[HSE06 + Boltzmann transport with a constant mean free path] orthorhombic Nb₇B₆C₃ [Cmmm], r2SCAN-optimized geometry with lattice parameters a < c < b (remark: the same calculation in r2SCAN missed its lab check; so anisotropic that a polycrystal's value can lie far from the mean): weak-field ordinary Hall coefficient at 295 K with the magnetic field along the a axis = -6.45 ×10⁻¹⁰ m³/C, ordinary Hall coefficient R_0 at 295 K in a weak field parallel to b (negative for electron-like carriers) = -9.94 ×10⁻¹⁰ m³/C, R_H (ordinary, B → 0, B ∥ c, T = 295 K, negative if electron-like) = -3.92 ×10⁻¹⁰ m³/C, directional mean of the ordinary Hall coefficient for ω_cτ ≪ 1 at 295 K (R_H < 0 for electrons) = -6.77 ×10⁻¹⁰ m³/C
[r²SCAN+rVV10] a-SiO₂ (4.1 OH/nm²), reaction [C4H10O2Si]H* + Ru(EtCp)2 → [C4H10O2Si]Ru(EtCp)* + EtCpH (Ru(EtCp)2 = bis(ethylcyclopentadienyl)ruthenium) at a full inhibitor layer of butyltrihydroxysilane (bound by Si(nBu)(OH)3 + H* → SiC4H11O2* + H2O; 2.8 per nm²), simulation cell cross-section 1.45 nm² (remark: one patch of a glass that a learned potential made; the slab has a lower form): partial charge of the reacting O atom at the transition state from Bader analysis = -1.44 e, partial charge of the reacting H atom at the transition state from Bader analysis = 0.44 e, partial charge of the reacting Ru atom at the transition state from Bader analysis = 0.76 e, partial charge of the reacting C atom at the transition state from Bader analysis = -0.20 e